Computed values

Compound  Method  Remark  Energy barrier measured from the isolated adsorbed reactants [eV]
reaction Ru(CH3)Cp(CO)2* + O* → Ru(cyclo[CCHCHCHCH])(CH3)(CO)2* + OH* on Ru(0001)  r2SCAN+rVV10//rev-vdW-DF2  the same calculation in rev-vdW-DF2 missed its lab check  1.27